PET-MAD-S 1.6 (machine-learned potential) predicts that ordered Mg0.5Hg0.5Te (space group C2/m, No. 12) has a shear modulus (Hill average) of 10.69 GPa, a Young's modulus (Hill average) of 27.10 GPa, a Poisson's ratio (Hill average) of 0.268, a longitudinal speed of sound in a polycrystal of 2.296 km/s, a transverse speed of sound in a polycrystal of 1.294 km/s and an elastic Debye temperature of 136.1 K.

vdW-DF-cx predicts that TiMo2Ga (space group P4/mmm, No. 123) (remark: doubtful: it includes the strain energy of another functional's geometry) has a formation energy of -0.17 eV per atom.

SevenNet-l3i5 (machine-learned potential) gives Sr3InO (space group Pm-3m, No. 221) (-1% (001) biaxial strain) a lowest optical phonon at the zone centre (negative if imaginary) of 68.79 cm⁻¹.

r²SCAN+D3(BJ) predicts that BTeF (space group P3m1) has a lowest optical phonon at the zone centre (negative if imaginary) of 188.2 cm⁻¹.

ωB97X gives Sc2GaN3 (space group I4/mmm, No. 139) ((001) biaxial strain, ε_∥ = +2%, ε_⊥ = 0) a calculated smallest direct gap of 6.428 eV.

HSE06 predicts that RuAu3 (space group Cmmm) (on the lattice of RuRh3) has a lowest optical phonon at the zone centre (negative if imaginary) of 96.71 cm⁻¹.

r2SCAN gives HfZrZnIn (space group I4/mmm, No. 139) (at 15 gigapascals) a lowest optical phonon at the zone centre (negative if imaginary) of 75.50 cm⁻¹.

PBEsol predicts that HfSnO (space group P3m1, No. 156) has a density of states within about 0.2 eV of the Fermi level of 0.296 states/eV per atom and a mean Fermi velocity of 6.922 10⁵ m/s.

In experiments on BeH2 (amorphous), the density is 0.65 g/cm³ (298 K). HSE06 predicts that BeH2 (space group I-42d) has a lattice constant a of 4.010 Å, a lattice constant c of 6.047 Å, a density of 0.753 g/cm³, a mean distance to the nearest neighbour of 1.425 Å and a mean distance from H to its 2 nearest neighbours of 1.425 Å.

When CuAu (CuAu I, P4/mmm) is measured, the formation enthalpy is -17.9 kJ/mol (298 K). PET-OMat-S (machine-learned potential) gives CuAu (space group P6/mmm) a formation energy of 0.08 eV per atom.

r²SCAN+D3(BJ) predicts that Sc2AlGaN4 (space group R3m, No. 160) has a mean electron effective mass of 0.42 electron masses.

Measurements on unstrained YNbO4 (C2/c) find a band gap of 4.1 eV. r²SCAN+D3(BJ)-ATM predicts that YNbO4 (space group I41/amd) (+4.5% shear strain between [100] and [001]) has a calculated band gap of 4.60 eV.